Simulation summary

DFT-r2SCAN run on InP (F-43m) with B on 3.12% of the In sites (6.1×10²⁰ cm⁻³), periodic array of neutral dopants, at the undoped r2SCAN+rVV10 lattice, site symmetry -43m (remark: not checked against measurements) finished: ⟨d_NN⟩ around B = 2.094 Å, B off-center displacement = 0.00 Å, average bond length of the replaced host atom before doping = 2.549 Å